Calculated properties

With rev-vdW-DF2, we obtain for SiH₃N(C(CH₃)(NCH(CH₃)₂))(CH(CH₃)₂) adsorbed on the mixed Ni/Si termination of NiSi(111) a zero-point energy change on adsorption of 0.04 eV, a net Bader charge on the adsorbate of -0.15 e, a work function change on adsorption (one adsorbate per 1.54 nm²) of -1.32 eV and a highest harmonic wavenumber of the adsorbate of 3050 cm-1. With scalar-relativistic r²SCAN, we obtain for a pair of neutral O and Cl atoms in vacuum (lowest-energy state found, ratio of the interatomic potential to the unscreened nuclear repulsion) (remark: not checked against measurements) a screening function (0.1 Å apart) of 0.518, a screening function (0.125 Å apart) of 0.455, a screening function (0.15 Å apart) of 0.403, a screening function (0.2 Å apart) of 0.321, a screening function (0.25 Å apart) of 0.254 and a screening function (0.3 Å apart) of 0.202. With HSE06 ΔSCF on r²SCAN+rVV10 geometries, we obtain for a B atom (bonded to 3 F, and to N of the surface) of intact adsorbed BF3 on (0001) surface of β-Si₃N₄ with NH₂ and NH coverages of 6.0 and 6.0 nm⁻² (θ = 0.67 nm⁻²) (remark: not checked against measurements) a core-level B 1s binding-energy shift (relative to B bonded to 3 F in gaseous BF3) of -5.34 eV. Calculations on GeEt4 adsorbed on bare Cu(111) (intact molecule, surface coverage 0.67 nm^-2) with rev-vdW-DF2 (remark: the same calculation in r2SCAN+rVV10 missed its lab check) yield an adsorption energy (negative if bound) of -0.65 eV. Calculations on 2H-MoSe₂ (P63/mmc) doped on the Se site to Cl/(Cl + Se) = 6.25% (2.0×10²¹ cm⁻³) (neutral dopants periodically arranged in the layered bulk, cell fixed to the undoped r2SCAN+rVV10 one, spin-orbit interaction omitted) with r²SCAN on r²SCAN+rVV10 geometries (remark: not checked against measurements; one dopant per cell can't show mixed charge states) yield a number of free electrons per dopant of 1. Calculations on the reaction B2H6 → B2H6* (in which its B-H bond parts) on amorphous Al₂O₃ surface bearing 7.2 OH groups per nm² (1.11 nm² periodic slab model) with optB88-vdW//r²SCAN+rVV10 (remark: r2SCAN+rVV10 missed its lab check on barriers; includes a surface proton's move; one patch of a glass that a learned potential made; the slab has a lower form) yield an activation barrier (from the adsorbed state) of 0.44 eV. With scalar-relativistic MP2, we obtain for a pair of neutral Sr and Tc atoms in vacuum (head-on impact, CM-frame energies, lowest electronic state obtained) (remark: not checked against measurements; far from CCSD(T), as second order isn't enough) a distance of closest approach (at 10 eV) of 1.604 Å. Calculations on La-substituted rutile TiO₂ (8-f.u. supercell, 2 La_Ti, 1 oxygen vacancy) (lowest-energy site configuration examined, film of (001) orientation biaxially strained to +2%, P1 space group, axes as in ideal rutile with b ≥ a, single domain at 0 K with the cell held fixed) with DFT-PBEsol (remark: the same calculation in r2SCAN+rVV10 missed its lab check; the rutile cell is partly reconstructed; the cell is polar, so this may be a frozen ferroelectric's response; r2SCAN+rVV10 missed a lab check of how strain shifts anatase's soft mode; undoped rutile TiO2 comes out much too soft) yield a polarization induced by 1 MV/cm (normal to the film, in the softer sense) of 2.91 μC/cm² and an energy density stored at 1 MV/cm (normal to the film, in the softer sense) of 1.46 J/cm³. Calculations on C atoms dispersed at random in the lattice interstices of cubic W (Im3̄m) (N_defects/N_sites = 3.0/100, static ions, directional average) with r²SCAN + Kubo-Greenwood on PBEsol geometries (remark: not checked against measurements; spin-orbit coupling, which is left out, would probably raise it) yield a residual resistivity of 21.2 μΩ cm and a residual resistivity per defect concentration of 7.1 μΩ cm per % of sites. Calculations on the aqueous cleavage of the Si-O bond of Si(OH)2-O in the ring Si(OH)2O(SiH2O)2 (a cluster model of strained SiO2) by F⁻ (1 M etchant, 3 more waters treated explicitly, associative channel) with ωB97M-V/C-PCM//B3LYP-D4 (remark: this method missed its lab check) yield a Gibbs energy of the reactant complex relative to the separated reactants (25 °C) of 8.4 kJ/mol, a Gibbs energy of the first transition state relative to the separated reactants (Si-F forms, 25 °C) of 32.9 kJ/mol, a Gibbs energy of the intermediate relative to the separated reactants (adduct, 25 °C) of 18.6 kJ/mol, a Gibbs energy of the second transition state relative to the separated reactants (Si-O breaks, 25 °C) of 37.8 kJ/mol and a Gibbs energy of the product complex relative to the separated reactants (25 °C) of 11.0 kJ/mol. With a collision-limit estimate on ωB97M-V//PBE0-D3(BJ) with Lindemann falloff, we obtain for the gas-phase reaction CH3CH(CH3)NHCCH → CH3CHNHCCH + CH3 (remark: not checked against measurements) a log10 of an upper bound on the rate constant in s⁻¹ (300 °C, in 100 Pa of N2) of -12.4. Calculations on the gas-phase reaction Ti(MeCp)Cl3 → Ti(MeCp)Cl2 + Cl with PBE0-D3(BJ) yield a Ti-Cl distance to the leaving ligand in the reactant of 2.219 Å, a total Wiberg-Mayer bond order to the leaving ligand of 0.96, a relaxed force constant of the bond that breaks of 211 N/m, a Bader charge on the leaving ligand in the reactant of -0.58 e and an electronic dissociation energy to unrelaxed fragments of 398 kJ/mol.